When Sc₂AgSn (Fm3̄m, #225) is calculated with DFT-PBEsol, the density of states N(E) averaged over approximately EF ± 0.2 eV is 1.099 states/eV per atom, the mean Fermi velocity ⟨vF⟩ is 1.887 10⁵ m/s, the arithmetic mean of the Voigt and Reuss shear moduli is 30.47 GPa, the polycrystalline Young's modulus (Hill) is 81.78 GPa, the C11 is 101.6 GPa and the C12 is 78.48 GPa.

When SrAu₂AgAl₂ (P3̄m1, #164) is calculated with DFT (LDA), the density of states N(E) averaged over approximately EF ± 0.2 eV is 0.343 states/eV per atom.

We ran vdW-DF3-opt2 on ZrWSe₂Te₂ (P2/m, #10) and found that its density of states N(E) averaged over approximately EF ± 0.2 eV is 0.580 states/eV per atom.

We ran MS-B86bl on Ti₂AlN MAX phase and found that its density of states N(E) averaged over approximately EF ± 0.2 eV is 0.445 states/eV per atom.

We ran DFT-HSE06 on Ru₂InSn (P4/mmm, #123) and found that its density of states N(E) averaged over approximately EF ± 0.2 eV is 0.237 states/eV per atom, its arithmetic mean of the Voigt and Reuss shear moduli is 102.2 GPa, its polycrystalline Young's modulus (Hill) is 261.9 GPa, its C11 is 332.4 GPa, its C12 is 136.2 GPa and its C13 is 128.8 GPa.

When Hf2SnS4TeSe (Cm) (+1.12% shear strain between [100] and [010]) is calculated with rVV10, the density of states N(E) averaged over approximately EF ± 0.2 eV is 0.243 states/eV per atom, the E(ε) − E(0) is 0.099 meV/atom and the shearing stress is 0.110 GPa.

When AgCu3 (Cmmm) is calculated with DFT-r2SCAN, the density of states N(E) averaged over approximately EF ± 0.2 eV is 0.288 states/eV per atom, the mean Fermi velocity ⟨vF⟩ is 10.38 10⁵ m/s, the polarization-averaged intraband plasma energy is 8.820 eV and the ⟨ρλ⟩ (orientational average) is 7.518 10⁻¹⁶ Ω m².

We ran optB86b-vdW on Ti₃NbPd₂ (P4/mmm, #123) and found that its density of states N(E) averaged over approximately EF ± 0.2 eV is 1.249 states/eV per atom.

When CrRh₄ (I4/m, #87) (-0.5% uniaxial strain along [100]) is calculated with rev-vdW-DF2, the density of states N(E) averaged over approximately EF ± 0.2 eV is 1.131 states/eV per atom, the spin polarization around the Fermi energy is 17.31 % and the maximum local spin moment is 1.890 Bohr magnetons.

We ran DFT-r2SCAN on Ti₄Ru₃In (P4/mmm, #123) and found that its density of states N(E) averaged over approximately EF ± 0.2 eV is 0.433 states/eV per atom.

When Re₃SnGe₂ (P6/mmm, #191) (on the lattice of Mn3SnGe2) is calculated with optB86b-vdW, the density of states N(E) averaged over approximately EF ± 0.2 eV is 0.797 states/eV per atom.

We ran AM05 on BaZn₂Sb (P4mm, #99) and found that its density of states N(E) averaged over approximately EF ± 0.2 eV is 0.528 states/eV per atom, its mean Fermi velocity ⟨vF⟩ is 4.141 10⁵ m/s, its polarization-averaged intraband plasma energy is 3.120 eV, its free-carrier plasma energy in the ab plane is 3.351 eV, its Drude ħω_p (c-axis component) is 2.598 eV and its ⟨ρλ⟩ (orientational average) is 23.41 10⁻¹⁶ Ω m².

When W₂IrAg (Pmmm, #47) is calculated with DFT-r2SCAN, the density of states N(E) averaged over approximately EF ± 0.2 eV is 0.517 states/eV per atom, the mean Fermi velocity ⟨vF⟩ is 4.803 10⁵ m/s, the polarization-averaged intraband plasma energy is 5.557 eV and the ⟨ρλ⟩ (orientational average) is 10.50 10⁻¹⁶ Ω m².

When SrAgGaN (P4/nmm, #129) is calculated with DFT-PBEsol, the density of states N(E) averaged over approximately EF ± 0.2 eV is 0.246 states/eV per atom.

When FeRhCoSi (F-43m) (+1% uniaxial strain along [001]) is calculated with r2SCAN+rVV10, the density of states N(E) averaged over approximately EF ± 0.2 eV is 0.632 states/eV per atom, the mean Fermi velocity ⟨vF⟩ is 3.639 10⁵ m/s, the spin polarization around the Fermi energy is -51.02 %, the maximum local spin moment is 3.255 Bohr magnetons, the E(ε) − E(0) is 0.390 meV/atom and the tension-positive uniaxial stress is 1.184 GPa.

When NdCuP₂ (I4̄m2, #119) is calculated with PBEsol+SOC, the density of states N(E) averaged over approximately EF ± 0.2 eV is 1.623 states/eV per atom, the maximum local spin moment is 2.947 Bohr magnetons and the largest single-atom μ_orb (magnitude) is 2.350 Bohr magnetons.

We ran revTPSS on orthorhombic molybdenum monoboride and found that its density of states N(E) averaged over approximately EF ± 0.2 eV is 0.446 states/eV per atom and its mean Fermi velocity ⟨vF⟩ is 5.888 10⁵ m/s.

When Ga₃AsBi₂ (I4̄m2, #119) (on the lattice of Ga3AsSb2) is calculated with LAK, the density of states N(E) averaged over approximately EF ± 0.2 eV is 0.013 states/eV per atom.

When SrLaAg₂Ga₂ (P3̄m1, #164) (+1.2% uniaxial strain along [11-20]) is calculated with DFT-PBEsol, the density of states N(E) averaged over approximately EF ± 0.2 eV is 0.834 states/eV per atom, the E(ε) − E(0) is 0.573 meV/atom and the tension-positive uniaxial stress is 0.764 GPa.

We ran DFT-HSE06 on VSi₂ (vanadium disilicide) (Fddd, #70) (-1.5% biaxial strain in the (100) plane) and found that its density of states N(E) averaged over approximately EF ± 0.2 eV is 0.269 states/eV per atom, its E(ε) − E(0) is 8.410 meV/atom and its mean in-plane stress σ∥ (positive = tensile) is -7.469 GPa.

We ran SCAN on LaYGaSn (Amm2, #38) (on the lattice of LaYGaAl) and found that its density of states N(E) averaged over approximately EF ± 0.2 eV is 0.766 states/eV per atom and its mean Fermi velocity ⟨vF⟩ is 2.877 10⁵ m/s.

We ran BEEF-vdW on LaZn₅P (P4/mmm, #123) and found that its density of states N(E) averaged over approximately EF ± 0.2 eV is 0.599 states/eV per atom.

When MoP (molybdenum phosphide) (Pnma, #62) is calculated with MS1, the density of states N(E) averaged over approximately EF ± 0.2 eV is 0.433 states/eV per atom and the E − E(WC-type) is 64.57 meV/atom.

We ran DFT-r2SCAN on AuInSn₂ (P4mm, #99) and found that its density of states N(E) averaged over approximately EF ± 0.2 eV is 0.413 states/eV per atom.

When ZrNb3C2N2 (P3m1) (on the lattice of TaNb3C2N2) is calculated with WC, the density of states N(E) averaged over approximately EF ± 0.2 eV is 0.598 states/eV per atom.

We ran DFT-PBEsol on NbZr₂CN₂ (I4mm, #107) (on the lattice of HfZr2CN2) and found that its density of states N(E) averaged over approximately EF ± 0.2 eV is 0.321 states/eV per atom, its polarization-averaged intraband plasma energy is 6.440 eV, its free-carrier plasma energy in the ab plane is 7.442 eV, its Drude ħω_p (c-axis component) is 3.696 eV, its ⟨ρλ⟩ (orientational average) is 9.168 10⁻¹⁶ Ω m² and its in-plane ρλ product is 7.068 10⁻¹⁶ Ω m².

When Mo₂IrRh (P4/mmm, #123) (+2.4% biaxial strain in the (001) plane) is calculated with PBEsol+SOC, the density of states N(E) averaged over approximately EF ± 0.2 eV is 0.547 states/eV per atom and the mean Fermi velocity ⟨vF⟩ is 6.434 10⁵ m/s.

When Ti₃Ta₃Si₄ (Amm2, #38) is calculated with DFT-PBEsol, the density of states N(E) averaged over approximately EF ± 0.2 eV is 0.336 states/eV per atom, the arithmetic mean of the Voigt and Reuss shear moduli is 121.5 GPa, the polycrystalline Young's modulus (Hill) is 300.4 GPa, the Poisson's ratio (Hill) is 0.236, the isotropic aggregate VP is 6.319 km s⁻¹ and the transverse sound velocity vt of the polycrystalline aggregate is 3.716 km s⁻¹.

When Sn₅GeSi₃C (Cm, #8) (at 1 GPa) is calculated with DFT-PBEsol, the density of states N(E) averaged over approximately EF ± 0.2 eV is 0.066 states/eV per atom.

We ran MS0 on Rh₃AuAl₄ (P4/mmm, #123) and found that its density of states N(E) averaged over approximately EF ± 0.2 eV is 0.249 states/eV per atom.

When La₄Sc (R3̄m, #166) is calculated with DFT-PBEsol, the density of states N(E) averaged over approximately EF ± 0.2 eV is 1.681 states/eV per atom, the arithmetic mean of the Voigt and Reuss shear moduli is 18.08 GPa, the polycrystalline Young's modulus (Hill) is 45.11 GPa, the C11 is 59.90 GPa, the C12 is 18.49 GPa and the C13 is 11.92 GPa.

When Mg₃Pt₂AuGa₃ (P6̄2m, #189) is calculated with HSEsol (remark: doubtful), the density of states N(E) averaged over approximately EF ± 0.2 eV is 0.294 states/eV per atom.